Computed values

orthorhombic LaScAs2Te2 (space group Pmn21, No. 31) | DFT-PBEsol | energy of mixing ΔE_mix (reference states: ScAsTe and LaAsTe, both in space group Pnma) 17.27 meV/atom
cubic V6RhGa (space group Pm-3, No. 200), rhodium-site gold (Au_Rh), on 1 of 4 sublattice sites | WC | density of states within about 0.4 eV of the Fermi energy 1.194 states/eV per atom
Bi2InSe4I (space group C2/m), neutral I interstitial, 24-atom cell | DFT-r2SCAN | maximum atomic displacement in the host lattice 1.750 Å
rhombohedral MgSc4AgZn2(11-20) slab (space group R-3m, No. 166), 9.6 Å thick film | HSEsol (remark: doubtful: it includes the strain energy of another functional's geometry) | surface energy per unit area 1.4 J/m^2
rhombohedral KNa2YI6 (space group R3, No. 146), neutral sodium vacancy defect (Vac_Na) (site 1 of 2), 30 atoms per supercell | DFT-r2SCAN | total spin moment ms of the cell 1 μB | largest local magnetic moment (spin contribution) 0.152 μB
rhombohedral SrCa2Ni9 (space group R-3m, No. 166) | SOGGA11 (remark: doubtful: it includes the strain energy of another functional's geometry) | energy of mixing ΔE_mix (reference states: CaNi3 and SrNi3, both in space group R-3m) -3.811 meV/atom
orthorhombic La3PSe2(0 0 1) slab (space group Immm, No. 71), 6.4 Å thick film | DFT-HSE06 (remark: doubtful: it includes the strain energy of another functional's geometry) | surface energy per unit area 0.7 J/m^2
PdPtSb2 (space group P-3m1), Sn substituting for Sb, 1 in 18 | r2SCAN+SOC (remark: doubtful: it includes the strain energy of another functional's geometry) | substitutional energy -0.2 eV
cubic ordered Hf0.5Zr0.5V2 (space group F-43m, No. 216), hafnium-site titanium (Ti_Hf), on 1 of 4 sublattice sites | DFT-PBEsol | density of states within about 0.4 eV of the Fermi energy 1.805 states/eV per atom
monoclinic WSTe (space group Pm, No. 6), 2D form, number of layers: 1 | r2SCAN+D3(BJ) | energy of cleavage 0.5 J/m^2
monoclinic Ti3Nb3C2N4 (space group Pm, No. 6), neutral carbon vacancy defect (Vac_C) (next to 4 Nb and 2 Ti), 24 atoms per supercell | DFT-PBEsol | avg. 1NN radial relaxation around the defect (+ outward, − inward) 0.055 Å | maximum atomic displacement in the host lattice 0.138 Å
monoclinic Cu2GeTe3 (space group Cm, No. 8), germanium-site tin (Sn_Ge), on 1 of 5 sublattice sites | DFT-HSE06 | density of states within about 0.4 eV of the Fermi energy 0.089 states/eV per atom
orthorhombic NaCN4H3O (space group Pmma, No. 51) | PBEsol+D3(BJ) | computed E_gap 5.0 eV
Mg2HfGa5 (space group I4/mmm), (100) surface, 6.0 Å film | DFT-r2SCAN | density of states within about 0.2 eV of the Fermi energy 0.530 states/eV per atom
AlBNP (space group #156), zinc at the boron position, 1 in every 9 substituted | DFT-r2SCAN | unit-cell parameter a 3.181 Å | cell length c 5.360 Å | avg. dopant–NN distance 1.979 Å | atomic volume change ΔΩ/Ω0 2.555 %
hexagonal Rh6In3B2Sn2 (space group P-62m, No. 189), neutral rhodium vacancy defect (Vac_Rh), 26 atoms per supercell | optB88-vdW | density of states within about 0.4 eV of the Fermi energy 0.372 states/eV per atom
tetragonal TiVC(1 1 0) slab (space group I-42d, No. 122), 7.3 Å thick film | DFT-PBEsol | work function φ 3.2 eV
tetragonal ZrTiSn (space group I4/mmm, No. 139) | DFT-HSE06 (remark: doubtful) | largest local magnetic moment (spin contribution) 0.998 μB
monoclinic RbAgInCl6 (space group C2, No. 5) | DFT-PBEsol (remark: without LO-TO splitting) | maximum zone-center phonon frequency (no LO-TO splitting) 282 cm⁻¹
tetragonal ordered ZrAgSi0.75Ge1.25 (space group I4mm, No. 107) | PET-OMAD-S (machine-learned potential) | G_Hill 64.75 GPa | Hill Young's modulus EH 163.9 GPa | maximum phonon frequency at Γ (simulation cell) 325.1 cm⁻¹ | energy of mixing ΔE_mix (reference states: ZrAgGe2 and ZrAgSi2, both in space group P4/nmm) 7.818 meV/atom | isotropic Poisson ratio (VRH) 0.266 | longitudinal wave velocity of the polycrystalline aggregate 5.196 km/s
triclinic FrSbO3 (space group P-1, No. 2) | DFT-r2SCAN | computed largest spacing between adjacent energy levels near the Fermi level 3.118 eV | computed HOMO-LUMO gap 3.118 eV
rhombohedral Mg3Au2Ag2(11-20) slab (space group R-3m, No. 166), 9.2 Å thick film | DFT-PBEsol (remark: doubtful) | density of states within about 0.2 eV of the Fermi energy 0.301 states/eV per atom
Mg3BN3 (space group P63/m), (0001) surface, 8.9 Å film | sX-LDA | computed smallest direct gap 2.774 eV
rhombohedral La4Zn3Ga(11-20) slab (space group R-3m, No. 166), 10.4 Å thick film | DFT-PBEsol | density of states within about 0.2 eV of the Fermi energy 0.896 states/eV per atom
HfZr2S6 (space group R-3), sheet, 2 layers | rVV10 | energy of cleavage 0.4 J/m^2
trigonal CsRbTeF6 (space group P3, No. 143), neutral interstitial fluorine (F_i), 27 atoms per supercell | DFT-PBEsol | computed largest spacing between adjacent energy levels near the Fermi level 3.783 eV | computed HOMO-LUMO gap 0.341 eV
rhombohedral Cu2TeCl6 (space group R-3, No. 148), 2D form, number of layers: 1 | rev-vdW-DF2 | E_vac − E_CBM 4.6 eV
TiRuRhAl (space group F-43m), (110) surface, 4.3 Å film | optB88-vdW | work function φ 4.9 eV
orthorhombic Sr3As2(0 1 0) slab (space group Immm, No. 71), 11.9 Å thick film | CHGNet 0.3.0 (machine-learned potential) | surface energy per unit area 0.3 J/m^2
trigonal Sr3Ti2RhO9 (space group P-3m1, No. 164), titanium-site vanadium, on 1 of 6 sublattice sites | DFT-r2SCAN | unit-cell parameter a 5.514 Å | cell length c 6.759 Å | doped-site bond distance d_avg, averaged over the 6 nearest neighbours 1.882 Å | atomic volume change ΔΩ/Ω0 -0.604 %
rhombohedral SrMg4AgZn2 (space group R-3m, No. 166), silver-site indium (In_Ag), on 1 of 4 sublattice sites | PET-MAD-S 1.6 (machine-learned potential) | substitutional energy 0.1 eV
monoclinic ordered MoS1.25Se0.5Te0.25 (space group Pm, No. 6) | HISS | computed smallest direct gap 2.058 eV | reciprocal of the direction-averaged inverse hole effective mass 0.829 m_e